{"formula": "Ge7C", "sg": "Imm2", "case": "Mn substituting for Ge (site 5 of 7), 1 in 28", "xc": "DFT (PBEsol)", "net spin magnetisation per cell [μ_B]": 2.964, "maximum spin magnetic moment on a single atom [μ_B]": 2.797}